Computed values

According to r2SCAN, Rb2Nb3O5Cl7 (C2/c, no. 15) has a G of 15.8 GPa, an elastic modulus (E) of 41.1 GPa, a Poisson ratio (ν) of 0.30, a calculated density of 3.28 g/cc, a bulk modulus of elasticity of 28.2 GPa and a Ranganathan–Ostoja-Starzewski anisotropy index of 3.0.
At the r2SCAN level, Mg2CrTi3S8 (R-3m, no. 166) shows a chromium site moment of 2.96 μB and a titanium site moment of 0.77 μB.
At the r2SCAN level, IrPdPt (P3m1) shows an ε2^inter(0.5 eV) of 222, an ε2^inter(0.75 eV) of 124, an ε2^inter(1 eV) of 70, an ε2^inter(1.25 eV) of 45, an ε2^inter(1.5 eV) of 31 and an ε2^inter(2 eV) of 21.
According to r2SCAN, CaInGa3 (Pmn21) has an elastic stiffness C11 of 104 GPa, an elastic stiffness C12 of 25.5 GPa, an elastic stiffness C13 of 27.6 GPa, an elastic stiffness C22 of 84.9 GPa, an elastic stiffness C23 of 51.4 GPa and an elastic stiffness C33 of 88.4 GPa.
At the r²SCAN+rVV10 level, NaCuInBr6 (C2, no. 5) shows a formation enthalpy of -0.94 eV/atom.
At the r²SCAN+rVV10 level, BaAu2Se2 (I41/amd, no. 141) shows a rate of change of the band gap with pressure of -64.7 meV/GPa, a calculated bandgap volume deformation potential αV of 2.24 eV, a calculated direct-gap volume deformation potential aV of 2.24 eV and a bulk modulus of elasticity of 34.6 GPa.
According to r2SCAN, AgCu2O2(SO4)2 (C2/m, no. 12) has an Ag 4d projected DOS at the Fermi level (states/eV per Ag atom) of 0.021, a Cu 3d projected DOS at the Fermi level (states/eV per Cu atom) of 0.058, a S 3p projected DOS at the Fermi level (states/eV per S atom) of 0.00 and an O 2p projected DOS at the Fermi level (states/eV per O atom) of 0.080.
At the HSE06 level, C17H14BrNO4 (P-1, no. 2) shows a calculated smallest direct band-gap energy Eg,dir of 3.93 eV and a calculated fundamental gap including spin–orbit effects of 3.91 eV.
At the r²SCAN + SOC level, C15H18N2O5 (P-1) shows a valence-band spin splitting of 0.00 meV, a spin-splitting parameter α of the valence band of 0.00 eV Å, a spin-orbit-induced spin splitting in the conduction band of 0.00 meV and a k-linear conduction-band spin-splitting coefficient of 0.00 eV Å.
According to r²SCAN+rVV10, SrPd2Bi2 (C2/m) has an optical absorption per unit volume of a small spherical particle in water between 400 and 700 nm of 22 μm²/μm³ and an optical absorption per unit volume of a small spherical particle in water between 700 and 1350 nm of 7.0 μm²/μm³.
At the r²SCAN shifted to the HSE06 gap level, Zn2Pd3O8 (C2/m, no. 12) shows a calculated E_onset − Eg of 0.18 eV, a threshold energy for direct absorption of 10 per micrometer of 2.98 eV, an α at 589 nm (direct transitions only) of 0.00 per μm and a photovoltaic efficiency limit of a 0.5 μm film from direct optical transitions of 8.2 %.
At the r²SCAN+rVV10 level, IrBi3 (Im-3, no. 204) shows a bulk modulus B0 of 90 GPa.
According to r2SCAN, Y2ScZr (Amm2) has a bulk modulus of elasticity of 47.2 GPa.
According to HSE06, TlPu2F7 (Cmmm, no. 65) has a calculated smallest direct band-gap energy Eg,dir of 3.25 eV.
At the r²SCAN+rVV10 level, GdAuTe2 (P-421m, no. 113) shows a magnetization M of 0.00 μ_B/atom.
At the r²SCAN shifted to the HSE06 gap level, SrBi2TiO6 (R3, no. 146) shows a threshold energy for direct absorption of 1 per micrometer of 4.08 eV, a calculated E_onset − Eg of 0.11 eV, a threshold energy for direct absorption of 10 per micrometer of 4.09 eV, an α at 589 nm (direct transitions only) of 0.00 per μm and a photovoltaic efficiency limit of a 0.5 μm film from direct optical transitions of 0.0 %.